| compound | symmetry | case | theory | remark | result |
|---|---|---|---|---|---|
| rock-salt scandium monoselenide | - | platinum replacing scandium, substitution level 1/16 | PBEsol | - | density of states within about 0.4 eV of the Fermi energy 0.562 states/eV per atom |
| tetragonal CaSc$_2$Pt$_3$ | P4/mmm | strontium replacing calcium, substitution level 1/4 | r²SCAN+SOC | - | density of states within about 0.4 eV of the Fermi energy 0.494 states/eV per atom |
| tetragonal Yb$_4$Ni$_8$Sn$_3$Pb | P4/mmm | - | AM05 | doubtful | density of states within about 0.4 eV of the Fermi energy 0.634 states/eV per atom |
| tetragonal BaYIn$_2$ | P4/mmm | neutral antisite yttrium on the indium sublattice, supercell size: 32 atoms | rev-vdW-DF2 | - | density of states within about 0.4 eV of the Fermi energy 0.820 states/eV per atom |
| tetragonal Fe$_4$Pt | I4/m | zinc replacing platinum, substitution level 1/5 | HSE06 | - | density of states within about 0.4 eV of the Fermi energy 0.315 states/eV per atom; spin polarisation of the electronic states near the Fermi level -28.03 %; net spin magnetisation per cell 61.38 μB; maximum local spin moment 3.179 μB |
| orthorhombic MnAl$_2$ | Fddd | - | v2-sregTM | - | density of states within about 0.4 eV of the Fermi energy 0.601 states/eV per atom; spin polarisation of the electronic states near the Fermi level -59.14 %; maximum local spin moment 1.287 μB |
| rhombohedral Y$_2$PtAl$_6$Ge$_4$ | R-3m | arsenic replacing germanium (7-fold site), substitution level 1/16 | r2SCAN | - | density of states within about 0.4 eV of the Fermi energy 0.239 states/eV per atom |
| cubic LaYRu$_4$ | F-43m | neutral antisite ruthenium on the yttrium sublattice, supercell size: 24 atoms | rev-vdW-DF2 | - | density of states within about 0.4 eV of the Fermi energy 1.438 states/eV per atom |
| cubic V$_2$Al$_3$ | P4$_1$32 | - | OFR2 | - | density of states within about 0.4 eV of the Fermi energy 0.854 states/eV per atom |
| tetragonal MgV$_2$O$_4$ | I4$_1$/amd | copper replacing vanadium, substitution level 1/8 | PBEsol | - | density of states within about 0.4 eV of the Fermi energy 0.600 states/eV per atom; spin polarisation of the electronic states near the Fermi level 3.49 %; net spin magnetisation per cell 0.714 μB; maximum local spin moment 1.341 μB |
| cubic MgLaRh$_4$ | F-43m | neutral vacancy on the magnesium sublattice, supercell size: 24 atoms | HSE06 | - | density of states within about 0.4 eV of the Fermi energy 0.627 states/eV per atom |
| SrPdIn4 | P21/m | La substituting for Sr, 1 in 4 | r2SCAN | - | density of states within about 0.4 eV of the Fermi energy 0.358 states/eV per atom |
| tetragonal Ti$_5$Se$_4$ | I4/m | tantalum replacing titanium (12-fold site), substitution level 1/15 | r2SCAN | - | density of states within about 0.4 eV of the Fermi energy 0.684 states/eV per atom |
| orthorhombic Pd$_5$Sn | Cmmm | neutral antisite tin on the palladium sublattice (site 1 of 3), supercell size: 36 atoms | HISS | - | density of states within about 0.4 eV of the Fermi energy 0.322 states/eV per atom |
| monoclinic ordered Sn$_{0.25}$Ge$_{0.3125}$Si$_{0.4375}$ | Cm | lead replacing silicon (site 1 of 7), substitution level 1/14 | LDA | - | density of states within about 0.4 eV of the Fermi energy 0.112 states/eV per atom |
| orthorhombic Ru$_6$Al$_5$P | Immm | neutral vacancy on the ruthenium sublattice (next to 7 Al, 1 P and 6 Ru), supercell size: 24 atoms | optB88-vdW | - | density of states within about 0.4 eV of the Fermi energy 0.511 states/eV per atom |
| orthorhombic Ca$_2$Au$_4$AgAl$_3$ | C222 | - | r2SCAN | - | density of states within about 0.4 eV of the Fermi energy 0.390 states/eV per atom |
| orthorhombic LaIrAl | Pnma | neutral vacancy on the aluminum sublattice, supercell size: 24 atoms | PBEsol | - | density of states within about 0.4 eV of the Fermi energy 0.618 states/eV per atom |
| monoclinic Co$_2$Pt$_2$NiRh$_2$ | Pm | - | PBEsol | - | density of states within about 0.4 eV of the Fermi energy 1.363 states/eV per atom; spin polarisation of the electronic states near the Fermi level -25.59 %; maximum local spin moment 1.874 μB; alloy formation enthalpy from the R3m parent compounds Co$_2$Pt$_2$Ni$_3$ and Co$_2$Pt$_2$Rh$_3$ 16.19 meV/atom |
| tetragonal CaIrFeGe$_2$ | I-4m2 | - | PBEsol | - | density of states within about 0.4 eV of the Fermi energy 0.692 states/eV per atom; spin polarisation of the electronic states near the Fermi level -38.26 %; maximum local spin moment 0.774 μB |
| tetragonal Nb$_4$N$_5$ | I4/m | carbon replacing nitrogen (5-fold site), substitution level 1/20 | r2SCAN | - | density of states within about 0.4 eV of the Fermi energy 0.216 states/eV per atom |
| rhombohedral In$_6$Sn | R-3 | aluminum replacing tin, substitution level 1/5 | PBEsol | doubtful | density of states within about 0.4 eV of the Fermi energy 0.518 states/eV per atom |
| hexagonal La$_2$PdAs$_2$ | P6$_3$/mmc | neutral native lanthanum interstitial, supercell size: 30 atoms | r2SCAN | - | density of states within about 0.4 eV of the Fermi energy 0.281 states/eV per atom |
| Ti4N2PSb | P-6m2 | - | LDA | - | density of states within about 0.4 eV of the Fermi energy 0.558 states/eV per atom |
| orthorhombic ordered NbW$_{0.5}$Mo$_{0.5}$Si$_4$ | Cmm2 | neutral vacancy on the silicon sublattice (next to 1 Mo, 1 Nb, 5 Si and 3 W), supercell size: 36 atoms | PBEsol | - | density of states within about 0.4 eV of the Fermi energy 0.341 states/eV per atom |
| monoclinic TiNb$_2$C$_2$ | C2/c | silicon replacing carbon, substitution level 1/12 | PBEsol | - | density of states within about 0.4 eV of the Fermi energy 0.538 states/eV per atom |
| Hf2ZrNbN4 | P4/mmm | neutral Nb vacancy, 32-atom cell | r2SCAN | - | density of states within about 0.4 eV of the Fermi energy 0.332 states/eV per atom |
| monoclinic Mo$_3$Co$_2$PtAl$_2$ | Pm | neutral antisite aluminum on the platinum sublattice, supercell size: 32 atoms | PBEsol | - | density of states within about 0.4 eV of the Fermi energy 0.944 states/eV per atom; spin polarisation of the electronic states near the Fermi level -1.02 %; net spin magnetisation per cell 0.339 μB; maximum local spin moment 0.160 μB |
| AgCu3Zn4 | P4/mmm | - | LDA | - | density of states within about 0.4 eV of the Fermi energy 0.253 states/eV per atom |
| Cu7Sn | Fm-3m | neutral Cu vacancy (next to 10 Cu and 2 Sn), 32-atom cell | r²SCAN+SOC | - | density of states within about 0.4 eV of the Fermi energy 0.293 states/eV per atom |
| cubic HfRh$_2$Zn | Fm-3m | neutral vacancy on the zinc sublattice, supercell size: 32 atoms | r2SCAN | - | density of states within about 0.4 eV of the Fermi energy 0.227 states/eV per atom |
| hexagonal Sr$_5$InGa$_5$ | P-6m2 | calcium replacing strontium (5-fold site), substitution level 1/15 | r²SCAN+D3(BJ)+SOC | - | density of states within about 0.4 eV of the Fermi energy 0.501 states/eV per atom |